First-principles data

Within ωB97X-D3(BJ), the exit-channel complex of the gas-phase TiBr4 + AlI3 → TiBr3I + AlBrI2 ligand exchange (singlet) is found to have a Ti-Br distance (bond that the reaction breaks) of 2.60 Å, a Ti-Br Mayer bond order (bond that the reaction breaks) of 0.65, a Al-I distance (bond that the reaction breaks) of 4.38 Å, a Al-I Mayer bond order (bond that the reaction breaks) of 0.00, a Ti-I distance (bond that the reaction forms) of 2.47 Å and a Ti-I Mayer bond order (bond that the reaction forms) of 1.50.

Within ωB97X-D3(BJ), the gas-phase reaction of TiBr4 with (CH3)3CNH2 to form Ti((CH3)3CNH)Br3 by proton transfer and HBr elimination is found to have a Ti-Br distance (reacting bond in the first reactant) of 2.30 Å, a Ti-Br Mayer bond order (reacting bond in the first reactant) of 1.24, a Hirshfeld charge on the Ti in the first reactant of 0.30 e, a H-N distance (reacting bond in the second reactant) of 1.02 Å and a H-N Mayer bond order (reacting bond in the second reactant) of 0.99.

Within ωB97X-D3(BJ), the vapor-phase conversion of TiBr4 and SiH3 into TiBr3 and SiH3Br by an abstraction mechanism is found to have a Ti-Br distance (reacting bond in the first reactant) of 2.30 Å, a Ti-Br Mayer bond order (reacting bond in the first reactant) of 1.24 and a Hirshfeld charge on the Ti in the first reactant of 0.30 e.

Within ωB97X-D3(BJ), gaseous TiBr3⁺ (singlet, cation of: titanium tribromide) is found to have a Ti-Br distance (center to ligand) of 2.238 Å and a Br-Ti-Br angle of 112 degrees.